First-principles data

Q: What does r2SCAN+rVV10 give for rhombohedral B6P(10-11) on a c-BN(110) substrate?
A: The interface separation energy is 2.08 J m⁻², the minimum interfacial distance is 1.58 Å and the interface dipole barrier is 0.132 eV.

Task: estimate the r2SCAN+rVV10 result for Fm-3m KH(100) on Pmc21 AlInN2(010) [wurtzite (10-10)], fit 3.
Answer: interface separation energy 0.923 J m⁻², minimum interfacial distance 1.88 Å and interface dipole barrier -2.66 eV

Task: estimate the r2SCAN+rVV10 result for P4/nmm LiOH(001) on Pca21 HfO2(100).
Answer: interface separation energy 1.08 J m⁻², minimum interfacial distance 1.61 Å and interface dipole barrier -2.87 eV

Task: estimate the r2SCAN+rVV10 result for cubic SrF2(110) on a tetragonal BiOBr(001) substrate.
Answer: interface separation energy 0.260 J m⁻², minimum interfacial distance 3.22 Å and interface dipole barrier 0.0158 eV

Task: estimate the r2SCAN+rVV10 result for tetragonal XeIF7(112) on a cubic ZrO2(110) substrate.
Answer: interface separation energy 1.02 J m⁻², minimum interfacial distance 1.99 Å and interface dipole barrier 2.17 eV

Task: estimate the r2SCAN+rVV10 result for cuprite Cu2O(110) on a tetragonal K2PdCl4(201) substrate.
Answer: interface separation energy 0.637 J m⁻², minimum interfacial distance 2.13 Å and interface dipole barrier 0.224 eV

Q: What does r2SCAN+rVV10 give for Im-3m Cs(110) on F-43m BP(110) (remark: this method failed a lab check: work of separation)?
A: The interface separation energy is 0.911 J m⁻².

Task: estimate the r2SCAN+rVV10 result for Rh(001) on a CaO(001) substrate (remark: this method failed a lab check: a work of adhesion's change between two substrates).
Answer: work of interfacial separation per unit area 1.18 J m⁻², work of adhesion Wad (at most 2γ_metal) 1.18 J m⁻² and wetting angle θ 128 °

Q: What does r2SCAN+rVV10 give for fcc Al(111) on a monoclinic B4C(010) substrate (remark: this method failed a lab check: work of separation)?
A: The interface separation energy is 3.25 J m⁻².

Q: What does r2SCAN+rVV10 give for cubic VN(100) on a chalcopyrite AgInTe2(001) substrate (remark: this method failed a lab check: work of separation)?
A: The interface separation energy is 0.642 J m⁻².

Q: What does r2SCAN+rVV10 give for marcasite-type NiSb2(110) on a chalcopyrite CuAlTe2(110) substrate (remark: this method failed a lab check: work of separation)?
A: The interface separation energy is 0.872 J m⁻².

Q: What does r2SCAN+rVV10 give for tetragonal VNi3(001) on a fcc Cu(110) substrate, coincidence cell 4?
A: The interface separation energy is 3.79 J m⁻², the minimum interfacial distance is 2.25 Å and the contact potential is 0.307 eV.

Task: estimate the r2SCAN+rVV10 result for tetragonal Nb3Si2(110) on a hexagonal Ta2GaC(0001) substrate.
Answer: interface separation energy 4.81 J m⁻², minimum interfacial distance 2.51 Å and contact potential -0.531 eV

Task: estimate the r2SCAN+rVV10 result for AlB2-type YSi2(11-20) on a hexagonal MoTe2(0001) substrate (remark: this method failed a lab check: work of separation).
Answer: interface separation energy 0.447 J m⁻²

Task: estimate the r2SCAN+rVV10 result for pyrochlore Gd2Ti2O7(110) on a tetragonal CuBSe2(110) substrate.
Answer: interface separation energy 0.863 J m⁻², minimum interfacial distance 1.35 Å and interface dipole barrier -1.86 eV

Q: What does r2SCAN+rVV10 give for cubic NaBr(100) on a tetragonal Cu2HgSiTe4(001) substrate?
A: The interface separation energy is 0.308 J m⁻², the minimum interfacial distance is 2.62 Å and the interface dipole barrier is -0.661 eV.